Zn2Au4CuSc (R-3m) by DFT-r2SCAN → real part of the relative permittivity at 633 nm -11, imaginary part of the dielectric function at 633 nm 15
Ga2Mg4Ca (Cmmm) by DFT-r2SCAN → real part of the relative permittivity at 633 nm -12, imaginary part of the dielectric function at 633 nm 22
Rh3LaSi2 (P6/mmm) by DFT-r2SCAN → real part of the relative permittivity at 633 nm 1.6, imaginary part of the dielectric function at 633 nm 15
IrLa4Se2S (P2/m) by r2SCAN+rVV10 → real part of the relative permittivity at 633 nm 4.0, imaginary part of the dielectric function at 633 nm 3.7
ZnAuPt2 (R-3m) by DFT-r2SCAN → real part of the relative permittivity at 633 nm -11, imaginary part of the dielectric function at 633 nm 14
PdNb5 (Cmmm) by DFT-r2SCAN → real part of the relative permittivity at 633 nm -15, imaginary part of the dielectric function at 633 nm 29
Cu2RhY3 (P-3m1) by DFT-r2SCAN → real part of the relative permittivity at 633 nm -3.8, imaginary part of the dielectric function at 633 nm 8.6
V2AsN (P63/mmc) by DFT-r2SCAN → real part of the relative permittivity at 633 nm 1.8, imaginary part of the dielectric function at 633 nm 27